Y2CoAgBi2 (R3m), (11-20) surface, 4.6 Å thick film by PBE (remark: doubtful: the gap is so narrow that the bands may be crossed or inverted) → theoretical electronic band gap 0.13 eV
YAs, (001) film, about 12 Å thick by PBEsol → electronic density of states near the Fermi level (within about 0.2 eV) 0.092 states/eV per atom